crystal & system & functional & remark & result \\
\hline
hydroxylated bixbyite In2O3(111) (3.4 bridging OH nm⁻²) & reaction O-H* + ZrCp(NMe2)3 → O-Zr(C5H5)(NMe2)2* + HNMe2 (first ligand exchange), 1.78 nm² surface cell & r²SCAN+rVV10 & - & QTAIM (Bader) charge of the reacting H atom at the transition state 0.57 e; QTAIM (Bader) charge of the reacting Zr atom at the transition state 2.37 e; QTAIM (Bader) charge of the reacting N atom at the transition state -1.18 e \\
amorphous SiO2 with a surface OH density of 4.1 nm⁻² & reaction O-H* + O-Pd(hfac)* → (O)2Pd* + Hhfac (later ligand exchange; following O-H* + Pd(hfac)2 → O-Pd(hfac)* + Hhfac; the grafted Pd is bonded to one O and one OH of the surface), 1.45 nm² supercell & r²SCAN+rVV10 & one patch of a glass that a learned potential made; charges from the smooth valence density & Bader charge Q_B (reacting H, TS) 0.71 e; Bader charge Q_B (reacting Pd, TS) 0.98 e \\
amorphous HfO2 with a surface OH density of 6.7 nm⁻² & reaction O-H* + InMe3 → O-InMe2* + CH4 (first ligand exchange), 1.19 nm² supercell & r²SCAN+rVV10 & one patch of a glass that a learned potential made; charges from the smooth valence density & Bader charge Q_B (reacting H, TS) 0.45 e; Bader charge Q_B (reacting In, TS) 1.34 e; Bader charge Q_B (reacting C, TS) -0.35 e \\
TiN(111) with a complete O monolayer in place of the next N and H on 33% of the O sites & reaction O-H* + TiCl4 → O-TiCl3* + HCl (first ligand exchange), 0.93 nm² surface cell & r²SCAN+rVV10 & a structure isn't fully relaxed & QTAIM (Bader) charge of the reacting H atom at the transition state 0.40 e; QTAIM (Bader) charge of the reacting Ti atom at the transition state 2.05 e; QTAIM (Bader) charge of the reacting Cl atom at the transition state -0.42 e \\